Crystal; Space group; Functional; Result
TlPuBr₄; C2/m; r2SCAN+rVV10; magnetization 0.27 T
Ag8Zn3Ga2; C2/m; DFT (r2SCAN); "ε_2^inter(0.5 eV) 109; ε_2^inter(0.75 eV) 68; ε_2^inter(1 eV) 52; ε_2^inter(1.25 eV) 36; ε_2^inter(1.5 eV) 26; ε_2^inter(2 eV) 19"
Y2Hf2O5Se2; I4/mmm; r2SCAN shifted to the HSE06 gap; "ordinary index n_o at 589 nm (E ⊥ c) 2.38; c-axis refractive index at 589 nm 2.37"
Hf₆Sn₂Si; P6̄2m; DFT (r2SCAN); "plasma energy ħω_p 2.90 eV; √⟨v_F²⟩ 4.50 ×10⁵ m/s; ρ·λ 26.3 ×10⁻¹⁶ Ω m²; minimum plasma energy ħω_p 1.81 eV; Drude plasma energy (maximum over directions) 4.33 eV; resistivity scaling figure of merit ρλ for the best axis 11.6 ×10⁻¹⁶ Ω m²"
Ca₃Mg₂In; Cmmm; DFT (r2SCAN); density of states at the Fermi energy 0.60 per eV per atom
K₂VF₅·H₂O; C2/c; r2SCAN+U; "mean Bader effective charge Q_B of K 0.90 e; mean Bader effective charge Q_B of V 2.10 e; mean Bader effective charge Q_B of O -1.31 e; mean Bader effective charge Q_B of H 0.67 e; mean Bader effective charge Q_B of F -0.78 e"
LaPt; Cmcm; DFT (r2SCAN); "unscreened free-electron (Drude) plasma energy 5.31 eV; lowest bare plasma energy over all polarisations 4.58 eV; position of the lowest plasmon resonance 11.22 eV; solar absorptivity of the opaque material 47 %; T_lum (film thickness 10 nm) 32 %; width of the hyperbolic frequency range 0.00 eV"
BaIn₂P₂; P6₃/mmc; r2SCAN+rVV10; "average QTAIM atomic volume of Ba 26.5 Å³; average QTAIM atomic volume of In 25.7 Å³; average QTAIM atomic volume of P 30.4 Å³"
Ti₄SnGeN₂; P6̄m2; DFT (r2SCAN); "plasma energy ħω_p 4.80 eV; √⟨v_F²⟩ 4.37 ×10⁵ m/s; ρ·λ 10.8 ×10⁻¹⁶ Ω m²; minimum plasma energy ħω_p 2.53 eV; Drude plasma energy (maximum over directions) 5.60 eV; resistivity scaling figure of merit ρλ for the best axis 8.20 ×10⁻¹⁶ Ω m²"
orthorhombic Sr2Ge; Pnma; hybrid DFT (HSE06); calculated E_gap 0.81 eV
Y₄RhAu₃; P4/mmm; DFT (r2SCAN); bulk modulus B_0 100 GPa
Mg₂CrTi₃S₈; R3̄m; DFT (r2SCAN); "average QTAIM atomic volume of Mg 6.3 Å³; average QTAIM atomic volume of Cr 10.2 Å³; average QTAIM atomic volume of Ti 9.8 Å³; average QTAIM atomic volume of S 27.9 Å³"